Computed values

With LDA on r²SCAN+rVV10 geometries, we obtain for a freestanding (001)-oriented Hf₀.₅Zr₀.₅O₂ thin film 4 cation layers thick, cut from the ferroelectric orthorhombic Pca2_1 phase (polar axis c, Hf and Zr in alternate planes, with 2 H2O taken up on each face per 26 Å² cell) (remark: not checked against measurements; it may have no barrier to the lower form; sensitive to the arrangement of H; only metastable) a vacuum level offset ΔE_vac (positive polar face minus negative polar face) of -0.46 eV.